Simulation summary

ZrPd6Sb [P4/mmm] / rev-vdW-DF2 / density of states within about 0.4 eV of the Fermi energy 0.439 states/eV per atom
Hf3PtCu2Zn3(10-10) surface [P-62m, #189], 5.9 Å thin film / HSE06 hybrid DFT / calculated energy band gap 0.0 eV
Ag3Cu4 [R3], Li substituting for Cu (site 1 of 2), 25% Li / HSE12s / density of states within about 0.4 eV of the Fermi energy 0.230 states/eV per atom
Mn2HfSnO6 [R3, #146], Mn-site Ga (Ga_Mn) (6-fold site), substituted fraction x = 1/8 / r2SCAN meta-GGA (remark: doubtful: the moment doesn't fit the electron count, so bands are partly filled on this k-mesh) / net μ_spin per cell 5.098 μ_B / largest on-site spin moment 4.289 μ_B
In3Se2 [Fdd2, #43] / PET-MAD-S 1.6 (machine-learned potential) / volume 26 Å³ per atom
dimagnesium silicate [P-3m1, #164], Si-site C (C_Si), substituted fraction x = 1/4 / DSH / calculated largest Eg near the Fermi energy 8.634 eV / calculated electronic gap between occupied and empty levels 8.634 eV; vs experimental value: undoped Mg2SiO4 (forsterite, Pnma): band gap 8.8 eV
TiWNi2Si2 [P21/m] / PET-OMat-S (machine-learned potential) / volume 13 Å³ per atom
La5Ru3Al2 [I213, #199], neutral Al monovacancy (V_Al), vs. pure elements, 40 atoms/cell / TM (remark: doubtful: it includes the strain energy of another functional's geometry) / formation energy E_f 2.1 eV